Simulation summary

r²SCAN run on Lu2Ni2Ga [Immm] finished: crystallographic density D_x = 10.35 g/cm^3, formation energy ΔE_cp relative to the most competing phases = -17 meV atom⁻¹, cohesive energy = 4.76 eV per atom, electronic DOS g(E_F) = 0.50 per eV per atom
r²SCAN run on tetragonal Th2Sb [I4/mcm, no. 140] finished: crystallographic density D_x = 10.43 g/cm^3, formation energy ΔE_cp relative to the most competing phases = 56 meV atom⁻¹, cohesive energy = 5.49 eV per atom, electronic DOS g(E_F) = 0.76 per eV per atom
HSE06 run on trigonal TlAu3S2 [P-3m1, no. 164] finished: formation enthalpy = -0.2 eV per atom
PBE run on trigonal magnesium arsenide finished: formation enthalpy = -0.6 eV per atom [expt.: Mg3As2 (phase not stated): formation enthalpy -440 kJ/mol, or -0.91 eV/atom (298 K, Knudsen effusion mass spectrometry)]
r2SCAN+U run on Cs2VMoF6 [P-3m1] (remark: the magnetic order is undecided) finished: largest atomic magnetic moment = 2.24 μB, magnetic polarization J = 0.30 T, energy of the lowest non-ferromagnetic order relative to the ferromagnetic state = 0.0 meV per magnetic atom
r²SCAN run on BaZnGe [P63/mmc] finished: total magnetic moment per atom = 0.0 Bohr magnetons per atom
r²SCAN run on hexagonal Ho6Ir2Cd [P-6, no. 174] finished: crystallographic density D_x = 10.74 g/cm^3, formation energy ΔE_cp relative to the most competing phases = 80 meV atom⁻¹, electronic DOS g(E_F) = 1.07 per eV per atom
PBEsol+DMFT at 600 K, paramagnetic run on monoclinic Cu2MgO4 [C2/m, no. 12], double counting: following, kelvin: 600 finished: paramagnetic DMFT band gap = 0.0 eV, DMFT quasiparticle mass enhancement m*/m_b = 3.0, linear specific-heat coefficient γ (DMFT, per f.u.) = 46.3 mJ/(mol K²), maximum persistent local moment μ_loc (one Cartesian component, paramagnetic DMFT) = 0.8 μB, maximum DMFT instantaneous local moment √⟨m_z²⟩ = 1.14 μB
HSE06 run on orthorhombic Ba2Lu2O5 [Ima2, no. 46] finished: formation enthalpy = -3.2 eV per atom
r²SCAN run on B2 YIn [Pm-3m, no. 221], (211) surface finished: work function φ = 3.3 eV
r2SCAN+U run on MoBO4 [I41/amd] finished: computed energy band gap = 1.8 eV
r2SCAN+rVV10 run on hexagonal Pa3NbSb5 [P6_3/mcm, no. 193] finished: average volume per atom = 25 Å3/atom
HSE06 run on orthorhombic vanadium dioxide (VO2) [Pca2_1, no. 29] finished: HSE06 band gap = 2.06 eV [expt.: VO2 (monoclinic): band gap 0.7 eV (semiconducting phase below 68 C)]
r²SCAN run on Na3OsN3 [Cmc21] finished: average volume per atom = 15 Å3/atom
PBE run on tetragonal Ti2H3 [P4_2/nnm, no. 134] finished: crystallographic density D_x = 3.93 g/cm^3, formation energy ΔE_cp relative to the most competing phases = 10 meV atom⁻¹, cohesive energy = 3.91 eV per atom, electronic DOS g(E_F) = 0.78 per eV per atom
HSE06 run on cubic Tl2HfF6 [Fm-3m, no. 225] finished: computed direct band gap = 6.03 eV
r2SCAN+rVV10 run on orthorhombic TlHgBr3 [Cmcm, no. 63] finished: average volume per atom = 30 Å3/atom
r²SCAN run on cubic sodium hexafluorotantalate (NaTaF6) [Fm-3m, no. 225] finished: total magnetic moment per atom = 0.0 Bohr magnetons per atom
r2SCAN+rVV10 run on monoclinic BiCdTe2Br [C2/m, no. 12] finished: total magnetic moment per atom = 0.0 Bohr magnetons per atom
r²SCAN run on Co8H [Fm-3m] finished: total magnetic moment per atom = 1.6 Bohr magnetons per atom
r²SCAN run on La2ZnTiO6 [R-3] finished: crystallographic density D_x = 6.59 g/cm^3, formation energy ΔE_cp relative to the most competing phases = 10 meV atom⁻¹, cohesive energy = 6.37 eV per atom
r2SCAN+U run on orthorhombic Y2CrVO8 [F222, no. 22] finished: computed energy band gap = 0.5 eV
r2SCAN+rVV10 run on tetragonal RbZn2AlAs3 [P4_2/mmc, no. 131] finished: formation enthalpy = -0.5 eV per atom
HSE06 run on triclinic BaSiB2O6 [P1, no. 1] finished: computed energy band gap = 7.6 eV
PBE+U run on GaCrVO4 [Imma] finished: formation enthalpy = -2.2 eV per atom
PBE0 run on cubic potassium hexafluorobromate (KBrF6) [F-43m, no. 216] finished: average volume per atom = 20 Å3/atom
r²SCAN run on monoclinic NaCuFe2S4 [Cm, no. 8] finished: crystallographic density D_x = 3.08 g/cm^3, formation energy ΔE_cp relative to the most competing phases = 48 meV atom⁻¹, cohesive energy = 3.94 eV per atom
PBEsol+DMFT at 600 K with a fixed double counting, paramagnetic run on cubic Mn3AlC [Pm-3m, no. 221], double counting: fixed, kelvin: 600 finished: paramagnetic DMFT band gap = 0.0 eV, DMFT local moment m_loc on long timescales = 2.2 μB, equal-time local moment from DMFT = 2.77 μB
r2SCAN+rVV10 run on orthorhombic Sr(OCN)2 [Fdd2, no. 43] finished: total magnetic moment per atom = 0.0 Bohr magnetons per atom
r²SCAN run on rhombohedral BaLa2O4 [R-3m, no. 166] finished: total magnetic moment per atom = 0.0 Bohr magnetons per atom
PBE run on cubic Rb2LiGdCl6 [Fm-3m, no. 225] finished: total magnetic moment per atom = 0.7 Bohr magnetons per atom
r²SCAN run on tetragonal Sc4PtB2As [I4/mcm, no. 140] finished: formation enthalpy = -0.9 eV per atom